Compound & System & Method & Remark & Activation barrier from the adsorbed reactant [eV] & Reverse activation barrier from the separately adsorbed products [eV] \\
\hline
decomposition of surface-bound HCOOH to surface-bound COOH and H on Mo(110) with 5.3 coadsorbed Br atoms per nm² & supercell area of 1.12 nm² & rev-vdW-DF2 & this method missed its lab check on clean surfaces' barriers; the layer rearranges into a higher form than its reference, and a lower one may exist; the barrier may be too high, as the path starts above the reactants' lowest state & 0.40 & 0.99 \\